{"compound": "diamond cubic silicon", "space_group": "Fd-3m", "system": "Hᵢ defect, charge -1, C3v symmetry, local vibrational mode: the highest of 2, mainly a stretch of Si-H", "method": "r2SCAN meta-GGA", "remark": "may depend on the cell's size and k-points", "KE(defect H)/KE(mode)": 0.98, "vibration angle of the defect's H atom from a ⟨111⟩ direction [deg]": 0}
{"compound": "α-Al2O3", "space_group": "R-3c", "system": "C on O's site next to interstitial H, charge -1, C1 symmetry, local vibrational mode: the 3rd highest of 4, an asymmetric Al-C-Al stretch", "method": "r2SCAN meta-GGA", "KE(defect C)/KE(mode)": 0.71, "KE(defect H)/KE(mode)": 0.13, "fraction of the mode's kinetic energy on one Al atom 1.88 Å from the defect C atom": 0.06, "fraction of the mode's kinetic energy on one Al atom 1.89 Å from the defect H atom": 0.03, "angle between the c axis and the displacement of the defect C atom [deg]": 50}
{"compound": "wurtzite gallium nitride", "space_group": "P6₃mc", "system": "nearest-neighbor F_N–F_N pair, charge +2, C1 symmetry, local vibrational mode: the 2nd highest of 2, in a phonon gap", "method": "r2SCAN meta-GGA", "fractional contribution to the mode's kinetic energy from the defect fluorine atom whose nearest gallium neighbour is further away": 0.38, "mode kinetic energy fraction on the defect F with the shorter nearest-neighbor F–Ga distance": 0.12, "kinetic energy distribution (KED) fraction for one gallium atom 2.05 Å from the defect's fluorine": 0.04, "displacement angle θ from the c axis (defect F with the longer nearest-Ga distance) [deg]": 69}